First-principles data

optB86b-vdW gives the (11-20) surface of LaNiCu2 (R3m) (8.2 Å film) a density of states N(E) averaged over approximately EF ± 0.2 eV of 0.651 states/eV per atom.

PET-OMat-S (machine-learned potential) predicts that TiWCo6Al4 (Pmmm, #47) has an enthalpy of formation of -0.43 eV/atom.

MACE-MPA-0 (machine-learned potential) gives a neutral native Al interstitial (Al_i) in Ba2ZnAl7 (P-4m2, #115) (40-atom supercell, referenced to the pure elements) a formation energy E_f of 1.17 eV.

DFT-LDA predicts that Pb at the Ta position (Pb_Ta) in TiTaV2Ge2 (P4mm, #99) (1/4 substitution) has a density of states N(E) averaged over approximately EF ± 0.4 eV of 0.689 states/eV per atom.

HSE06 hybrid DFT predicts that the (0001) face of IrCo (R-3m, #166) (t_film = 8.3 Å) has a density of states N(E) averaged over approximately EF ± 0.2 eV of 0.343 states/eV per atom, a spin polarization near the Fermi level of -20.47 % and a largest atomic spin magnetic moment of 2.236 μB.

vdW-DF2 predicts that Y substituting for Ba in BaH5O3Cl (P4/nmm) (1 in 4) (remark: doubtful: the moment doesn't fit the electron count, so bands are partly filled on this k-mesh) has a net μ_spin per cell of 0.880 μB and a largest atomic spin magnetic moment of 0.579 μB.

DFT-LDA predicts that Ga substituting for Zn in Hg3Zn2Te5 (Cm) (1 in 6) (remark: doubtful: it includes the strain energy of another functional's geometry) has an energy of substitution of 0.85 eV.

DFT (PBEsol) predicts that In at the Al position (InAl) (5-fold site) in YAg2Al2 (Cmme, #67) (1/12 substitution) has a density of states N(E) averaged over approximately EF ± 0.4 eV of 0.509 states/eV per atom.